Calculated properties

At the rev-vdW-DF2 level, tetragonal Ni₂CaSb₂O₄Se₂ (I4/mmm, tetragonal) shows a calculated band gap E_g of 0.00 eV.
According to GW (G0W0@PBE), PbGe3O8 (C2/m) has a calculated band gap E_g of 1.50 eV.
At the HSE12 level, tetragonal Ga₂Cu₂Ba (P4/nmm, tetragonal) shows a calculated band gap E_g of 0.00 eV.
At the DFT-HSE06 level, hexagonal AlMnNb (P6₃/mmc, hexagonal) (spins alternating (0001) planes) shows a calculated band gap E_g of 0.00 eV.
At the DFT-HSE06 level, HgRhF6 (R-3) shows a calculated band gap E_g of 2.15 eV.
At the optPBE-vdW level, tetragonal AgNiRhW (P4mm, tetragonal) shows a calculated band gap E_g of 0.00 eV.
At the DFT-HSE06 level, tetragonal Al₂Ga₂InP₅ (I4̄m2, tetragonal) (-4.5% biaxial strain in the (001) plane) shows a calculated band gap E_g of 1.73 eV.
According to DD-RSH-CAM, cubic Li₃SeH (Pm3̄m, cubic) (+1% biaxial strain in the (111) plane, other dimensions held) has a calculated band gap E_g of 4.97 eV.
According to DFT-r2SCAN, triclinic GaAl₂Zn₃Au₃Ti₃ (P1̄, triclinic) has a calculated band gap E_g of 0.00 eV.
According to DFT-r2SCAN, orthorhombic In₃Al₃P₂N₃Sb (Pmm2, orthorhombic) has a calculated band gap E_g of 0.00 eV.
At the SG4 level, ScInSe2 (P-3m1) shows a calculated band gap E_g of 0.00 eV.
According to DFT (LDA), monoclinic GeIBr₂ (C2/m, monoclinic) (at 3 GPa) has a calculated band gap E_g of 1.80 eV.
At the DFT-HSE06 level, rhombohedral Zn₂Hg₂CdTe₅ (R3m, rhombohedral) shows a calculated band gap E_g of 0.74 eV.
According to DFT-r2SCAN, CrBiTe2 (R-3m) has a calculated band gap E_g of 0.00 eV.
According to DFT-PBEsol, Sn4Ge2Se3Te3 (P2/m) (at 2 GPa) has a calculated band gap E_g of 0.00 eV.
At the DFT-HSE06 level, monoclinic Zr₃Cd₂O₈ (C2/m, monoclinic) (+0.5% biaxial strain in the (010) plane) shows a calculated band gap E_g of 4.77 eV.
At the r²SCAN+SOC level, hexagonal Pd₂Si (-2% biaxial strain in the (11-20) plane) shows a calculated band gap E_g of 0.00 eV. In the lab, unstrained Pd2Si (P-62m) shows a band gap of 0 eV (a metal, no gap).
According to DFT-PBEsol, LaFePdSb2 (P4/nmm) has a calculated band gap E_g of 0.00 eV.
According to PBEsol+DMFT, trigonal CrV₂S₄Se₂ (P3m1, trigonal) (+2.25% biaxial strain in the (0001) plane, other dimensions held) has a calculated band gap E_g of 0.00 eV.
At the r²SCAN+SOC level, rhombohedral RhReSr₂O₆ (R3̄, rhombohedral) shows a calculated band gap E_g of 0.00 eV.
At the rev-vdW-DF2 level, tetragonal Nb₂Se (P4/nmm, tetragonal) (+2% biaxial strain in the (001) plane) shows a calculated band gap E_g of 0.00 eV.
At the DFT-HSE06 level, half-Heusler CoVGe shows a calculated band gap E_g of 1.62 eV.
According to r²SCAN+SOC, monoclinic Cu₃AuPd (C2/c, monoclinic) has a calculated band gap E_g of 0.00 eV.
At the DFT-HSE06 level, TlVN2 (Fd-3m) shows a calculated band gap E_g of 1.30 eV.